Within r2SCAN, YAlF6 (space group R-3) is found to have a formation energy of -4.14 eV per atom.

Within r2SCAN, LaCuZn4 (space group P-6m2) is found to have a magnetic moment of 0.00 μB per atom.

Tl3SbS3 (space group R3m) was studied in r2SCAN+rVV10, where its static dielectric constant equals 30.5.

InTeI (space group P63mc) was studied in r2SCAN+rVV10, where its density-of-states mass of the electrons equals 0.17 mₑ, its electron mass in the lightest direction equals 0.16 mₑ, its electron mass in the heaviest direction equals 0.25 mₑ, its electrons' distance to the next band at their edge equals 0.79 eV, its density-of-states mass of the holes equals 2.85 mₑ and its hole mass in the lightest direction equals 1.49 mₑ.

Within PBEsol with the coupling to phonons, ScBeB (space group P-6m2) is found to have a Sommerfeld coefficient γ of 6.26 mJ/(mol K²).

Within r2SCAN, CePtSn (space group F-43m) is found to have a magnetic moment of 0.00 μB per atom.

MnVSe (space group F-43m) was studied in PBE, where its formation energy equals -0.20 eV per atom.

NaNbN2 (space group R-3m) was studied in HSE06, where its calculated band gap equals 1.90 eV.